First-principles data

[hybrid DFT (HSE06)] cubic AlN (space group F-43m, no. 216): calculated band gap = 4.6 eV; vs lab value: band gap 5.34 eV (zinc blende, indirect)
[AM05] tetragonal LiAlTe2 (space group I-42d, no. 122): highest zone-centre vibration of the computed cell = 329.9 cm⁻¹
[hybrid DFT (HSE06)] tetragonal MgS (space group P42/mnm, no. 136): calculated smallest direct gap = 4.526 eV
[DFT (LDA)] rhombohedral Sb2S2Se (space group R-3m, no. 166), (0001) in-plane biaxial strain of -1.5% (remark: doubtful: it relaxed to a cell whose proportions differ from the given one's by over 8%; without LO-TO splitting): highest zone-center phonon = 288 cm⁻¹
[RPA@PBEsol] orthorhombic ZrPd3Au2 (space group Cmmm, no. 65) (remark: doubtful: it includes the strain energy of another functional's geometry): formation energy = -0.6 eV per atom
[hybrid DFT (HSE06)] monoclinic Mo2Ru2CN (space group Pm, no. 6): calculated band gap = 0.0 eV
[WC] Heusler ScCu2In (space group Fm-3m, no. 225), (001) in-plane biaxial strain of +1%: density of states within about 0.2 eV of the Fermi level = 0.380 states/eV per atom, mean Fermi velocity = 5.884 10⁵ m/s
[RPA@r2SCAN] monoclinic Al2B4AsP3Sb2 (space group Cm, no. 8): energy of mixing from AlB2P2Sb and AlB2As2Sb in the P3m1 structure = -26.95 meV/atom
[DD-RSH-CAM] monoclinic CaSb2S3O (space group Cm, no. 8): calculated band gap = 2.5 eV
[rVV10] V2Te (space group P4/nmm): density of states within about 0.2 eV of the Fermi level = 0.908 states/eV per atom, shear modulus (Hill average) = 25.83 GPa, Young's modulus (Hill average) = 68.55 GPa, elastic constant C11 = 153.0 GPa, elastic constant C12 = 82.94 GPa, elastic constant C13 = 24.98 GPa
[HSE12s] cubic MgTiPtPd (space group F-43m, no. 216): lowest optical phonon at the zone centre (negative if imaginary) = 88.77 cm⁻¹
[r2SCAN+D3(BJ)-ATM] ZnC4H4S4 (space group C2): mean electronic relative permittivity = 3.527, long-wavelength refractive index (mean over directions) = 1.878
[hybrid DFT (HSE06)] VS (space group Pnma), +2.25% shear strain between [001] and [100]: lowest optical phonon at the zone centre (negative if imaginary) = 166.1 cm⁻¹
[DFT-PBEsol] orthorhombic BaSr2CdTe4 (space group Cmmm, no. 65): volume = 35 Å³ per atom
[HISS] GaAl5P5As (space group Cm), -2% biaxial strain in the (001) plane: calculated smallest direct gap = 2.594 eV
[DFT (r2SCAN)] trigonal B3GaP4 (space group P3m1, no. 156): formation energy = -0.3 eV per atom
[MS-B86bl] Ag (space group Fm-3m): density of states within about 0.4 eV of the Fermi level = 0.263 states/eV per atom
[rVV10] rhombohedral PbBi2S4 (space group R-3m, no. 166): elastic constant C13 = 26.32 GPa, elastic constant C33 = 48.47 GPa, elastic constant C44 = 25.19 GPa, Poisson's ratio (Hill average) = 0.259
[DFT-PBEsol] orthorhombic GaAl7N8 (space group Cmmm, no. 65), (001) in-plane biaxial strain of +1%: volume = 9 Å³ per atom
[hybrid DFT (HSE06)] rhombohedral Ba2CuO2Br (space group R-3m, no. 166): calculated smallest direct gap = 3.885 eV
[DFT (r2SCAN)] trigonal BaLaGa2Ge2 (space group P-3m1, no. 164): formation energy = -0.7 eV per atom
[HISS] hexagonal ZrMgSi (space group P-6m2, no. 187): density of states within about 0.2 eV of the Fermi level = 0.182 states/eV per atom, mean Fermi velocity = 5.398 10⁵ m/s, shear modulus (Hill average) = 56.94 GPa, Young's modulus (Hill average) = 144.4 GPa, elastic constant C11 = 195.1 GPa, elastic constant C12 = 90.83 GPa
[SevenNet-0 (machine-learned potential)] cubic Hf3TaN (space group Pm-3m, no. 221): longitudinal speed of sound in a polycrystal = 3.999 km/s, transverse speed of sound in a polycrystal = 1.893 km/s, elastic Debye temperature = 240.8 K
[hybrid DFT (HSE06)] orthorhombic RuAu3 (space group Cmmm, no. 65): volume = 16 Å³ per atom
[DFT (r2SCAN)] orthorhombic V3Mn6AlGa2 (space group Immm, no. 71) (remark: doubtful): mean distance from Al to its 8 nearest neighbours = 2.621 Å
[BEEF-vdW] tetragonal La4AuAl (space group P4/mmm, no. 123): density of states within about 0.4 eV of the Fermi level = 1.302 states/eV per atom
[hybrid DFT (HSE06)] RbAuSe (space group Cmcm), on the lattice of CsAuSe: mean distance to the nearest neighbour = 2.812 Å, mean distance from the Rb site to its 13 nearest neighbours = 4.019 Å
[PET-MAD-S 1.6 (machine-learned potential)] hexagonal ZrAu3 (space group P63/mmc, no. 194) (remark: without LO-TO splitting): highest zone-center phonon = 176 cm⁻¹
[hybrid DFT (HSE06)] tetragonal Ti2AuZn (space group I4/mmm, no. 139), constrained to the Ti2PdZn lattice: density of states within about 0.2 eV of the Fermi level = 0.822 states/eV per atom, mean Fermi velocity = 4.627 10⁵ m/s
[DFT (r2SCAN)] trigonal CaGeSeO6 (space group P312, no. 149) (remark: doubtful): hole mass (harmonic mean over directions) = 5.805 m_e
[DFT-PBEsol] trigonal LaScNi2Sn2 (space group P-3m1, no. 164), 3 GPa: density of states within about 0.2 eV of the Fermi level = 0.474 states/eV per atom
[DFT-PBEsol] orthorhombic TaNb4Mo (space group Cmmm, no. 65): calculated band gap = 0.0 eV